{"formula": "N occupying the oxygen site in a-InGaZnO₄ cooled from the melt at 270 K/ps", "case": "threefold O site in the pristine host, with Ga at 1.82 Å and In at 2.13 and 2.18 Å", "xc": "DD-PBE0", "remark": "a learned potential made the glass; not checked against measurements, and a related check on crystals missed; a single hole may be bound too weakly; one site in one model", "effective Hubbard correlation energy U of the defect [eV]": 0.61}
{"formula": "interstitial O near the interface of SiO2 on Si(110)", "case": "0.3 Å into the Si from interface 1, bonded to 3 Si at charge +2, bonded to 2 Si at charge 0", "xc": "HISS", "remark": "one site in one model; its depth differs with its charge; the same calculation in HSE06 missed its lab check", "effective U for charge state +1 [eV]": -1.56}
{"formula": "a Si vacancy near the interface of SiO2 on the polar faces of 4H-SiC", "case": "3.8 Å into the 4H-SiC from interface 2, the C face, (000-1), of 4H-SiC against SiO2, at a site bonded to 4 C", "xc": "TASK", "remark": "one site in one model; the same calculation in HSE06 missed its lab check", "effective U for charge state -2 [eV]": 0.57, "effective U for charge state -3 [eV]": 0.54}
{"formula": "N on O's site in amorphous In-Ga-Zn oxide (In:Ga:Zn = 5:1:3)", "case": "at an O site originally bonded to Zn at 1.91 Å, Zn at 1.98 Å, In at 2.16 Å, In at 2.23 Å", "xc": "HISS", "remark": "a learned potential made the glass; not checked against measurements, and a related check on crystals missed; a single hole may be bound too weakly; one site in one model", "effective Hubbard correlation energy U of the defect [eV]": -0.85}